DFT results

* β-trilithium nitride, shear strain of +3% between the [11-20] and [1-100] directions: HSE calculated band gap 2.3 eV; vs observed: unstrained Li3N (P6/mmm): band gap 2.2 eV (300 K)